Crystal & Space group & Case & Functional & Remark & Result \\
\hline
Ta3NbN4Br4 & P3m1 & - & PBE+D3(BJ) & - & E_f -0.52 eV/atom \\
Mg3Zn2O5 & Immm, No. 71 & - & GGA-PBEsol & - & E_f -2.21 eV/atom \\
NbAlMo(11-20) surface & P3m1, No. 156 & thickness t = 6.8 Å & PET-MAD-S 1.6 (machine-learned potential) & - & surface energy σ 2.43 J/m2 \\
Pt4SSe7 & Pm, No. 6 & sheet, 1L & GGA-PBEsol & doubtful: it includes the strain energy of another functional's geometry & E_f -0.35 eV/atom \\
CoAgSb2(10-10) surface & P-3m1, No. 164 & thickness t = 7.0 Å & GGA-PBEsol & - & WF 4.60 eV \\
CoNi3Si8 & Pm-3m, No. 221 & neutral point defect Ni_{i}, relative to the pure elements, supercell of 24 atoms & DFT-LDA & doubtful: it includes the strain energy of another functional's geometry & formation energy 0.67 eV \\
GaScN2(11-20) surface & R3m, No. 160 & thickness t = 5.0 Å & DFT-LDA & doubtful: it includes the strain energy of another functional's geometry & surface energy σ 1.82 J/m2 \\
Ba2Mg & I4/mcm & neutral Ba vacancy, 24-atom cell & RPBE & - & DOS within ~0.4 eV of EF 1.209 states/eV per atom \\